First-principles data

crystal & symmetry & system & functional & theoretical E$_{g}$ [eV] \\
\hline
CsLuTeSe & R3m, no. 160 & - & TASK & 2.6 \\
Hf3C2N & P-3m1 & - & HSE12s+SOC & 0.0 \\
Ti$_{3}$Cu & Pm$\bar{3}$n, no. 223 & same cell size and shape as Ti$_{3}$Au & HISS+SOC & 0.0 \\
Mg$_{2}$HgZn$_{2}$Se$_{5}$ & I$\bar{4}$m2, no. 119 & external pressure of 0.5 GPa & hybrid DFT (HSE06) & 1.9 \\